Compound  Space group  System  Theory  Remark  Surface energy [J/m2]
orthorhombic calcium hafnate (0 0 1) surface  Pnma  -  r2SCAN+rVV10  -  1.62
orthorhombic Cu₂NiSr₃ (0 4 1) surface  Cmcm  spin-restricted  DFT (r2SCAN)  -  0.45
trigonal ordered LiBa₀.₇₅Sr₀.₂₅P (101̄4) surface  P3̄m1  -  DFT (r2SCAN)  -  0.67
monoclinic Al₂Be₁₁P₂₄Si₁₁ (1 0 0) surface  C2  -  DFT (r2SCAN)  -  1.16
tetragonal ordered CuSe₀.₅S₀.₅ (1 1 0) surface  P4̄m2  -  DFT (r2SCAN)  -  0.51
monoclinic N₂₄Si₁₇Ti (1 0 0) surface  Pm  -  DFT (r2SCAN)  may be polar  2.04
tetragonal N₃OReTaZn (2 1 1) surface  P4̄m2  -  DFT (r2SCAN)  -  1.68
rhombohedral Fe₃NbRhZr (101̄4) surface  R3m  -  DFT (r2SCAN)  -  2.44